one Al atom on a free-standing 1H-WS2 sheet missing one complete WS_6 trigonal prism, as adsorbed by r2SCAN+rVV10 → net atomic charge of Al from Bader analysis 0.57 e, m_Hirshfeld(Al) 0.04 μB, M_tot 1 μB, shortest Al-W distance 2.97 Å
pristine Cu(111), Al atom (bonded to 3 C, and to 3 Cu of the surface) of intact adsorbed AlMe3, surface coverage 1.14 nm⁻² by r2SCAN on r2SCAN+rVV10 geometries → ground-state q_Bader(Al) 2.19 e, final-state Bader charge of Al, including the core-hole charge 1.69 e, Bader electrons gained by the adsorbate upon core-hole creation (overestimates the charge transfer) 1.10
w-aluminium nitride, N_i, charge -3, atom: Al with 5 N at 1.85 to 2.05 Å, 2.0 Å from the defect by r2SCAN meta-GGA → Al Bader charge q (ground state) 2.42 e, defect-induced change in the Bader charge on aluminum 0.02 e
clean RuAl(110), surface Al atom (bonded to 6 Ru and 3 Al, and to O of the adsorbate; 0.1 Å above the adsorbate-free surface's top heavy atom) beside intact adsorbed COS, surface coverage 1.00 nm⁻² by r2SCAN on r2SCAN+rVV10 geometries (remark: at best metastable, as a reacted form is lower) → ground-state q_Bader(Al) 2.00 e, final-state Bader charge of Al, including the core-hole charge 0.86 e
carborundum in No. 216, Si-site Al at the (111) ESF, net charge -1 e by r2SCAN meta-GGA → Bader charge on Al at the site closest to the fault plane 2.41 e, nearest-neighbor distance of Al on the site nearest the fault plane 1.975 Å, Bader charge on Al in the bulk-like region far from the fault 2.40 e, nearest-neighbor distance of Al far from the fault 1.973 Å
added Al atom in a-WO3, charge state +3, averaged over cells by r2SCAN meta-GGA (remark: a learned potential made the glass) → Bader charge of Al in the initial state of the migration 2.61 e, net magnetic moment (spin) before the hop 0 μB, nearest-neighbor distance of Al in the initial state of migration 1.77 Å, strain energy of the amorphous host at the initial state of the hop 4.62 eV
amorphous Al2O3 sandwiched between W(110) electrodes with 6.2 additional O atoms/nm², added Al atom (bonded to 1 O at 1.95 Å and 8 W at 2.65 to 3.18 Å; in the electrode's outer plane) at Al on W's site (in the electrode's outer plane) in a stack by r2SCAN meta-GGA (remark: one small model of the interface; the stack has a lower, rebuilt form; includes a wider rearrangement of the stack) → q_Bader(Al) in the ground state 1.71 e
clean NiAl(110), surface Al atom (bonded to 6 Ni and 4 Al, and to O of the adsorbate; 0.1 Å above the adsorbate-free surface's top heavy atom) beside intact adsorbed H2O, surface coverage 1.08 nm⁻² by r2SCAN on r2SCAN+rVV10 geometries → ground-state q_Bader(Al) 1.75 e, final-state Bader charge of Al, including the core-hole charge 0.30 e
one Al atom on free-standing monolayer 1H-MoS2 with Nb in place of one Mo, where it lands by r2SCAN+rVV10 → net atomic charge of Al from Bader analysis 1.02 e, m_Hirshfeld(Al) 0.00 μB, M_tot 0 μB, shortest Al-S distance 2.55 Å, shortest Al-Nb distance 3.28 Å
sapphire (aluminium oxide), H_i-Cl_O, net charge +2 e by r2SCAN meta-GGA → Bader charge on a single Al atom at 2.6 Å from the defect centre 2.52 e, Bader charge on a single Al atom at 2.7 Å from the defect centre 2.50 e, Bader charge on a single Al atom at 3.0 Å from the defect centre 2.50 e, average Bader charge of 2 O atoms 3.3 Å from the defect center -1.69 e, Bader charge on a single O atom at 3.4 Å from the defect centre -1.69 e, Bader charge on a single Al atom at 3.5 Å from the defect centre 2.49 e
amorphous Ta2O5 with 4.7 OH groups/nm², Al atom (in C2H6Al; bonded to 2 C, and to 2 O of the surface) of the adsorbed product of the step O-H* + AlMe3 → O-AlMe2* + CH4, surface coverage 0.79 nm⁻² by r2SCAN on r2SCAN+rVV10 geometries (remark: one small patch, and a learned potential made the glass; the surface is metastable, as it has a lower form; the product may have lower forms) → ground-state q_Bader(Al) 2.37 e, final-state Bader charge of Al, including the core-hole charge 2.60 e, Bader electrons gained by the adsorbate upon core-hole creation (overestimates the charge transfer) 0.25
amorphous Al2O3 between TiN(001) electrodes with 5.2 more O per nm², Al atom (bonded to 3 O at 1.72 to 1.77 Å and 1 N at 1.88 Å; bonded to the added N; 2.6 Å into the amorphous Al2O3 from the electrode's outer plane) at interstitial N (1.0 Å outside the electrode's outer plane) in a stack by r2SCAN meta-GGA (remark: one small model of the interface; the stack has a lower, rebuilt form; includes a wider rearrangement of the stack; atoms move off their sites) → q_Bader(Al) in the ground state 2.57 e, on-site electron population difference, core-hole state minus ground state, in bands within ~1 eV of EF 0.00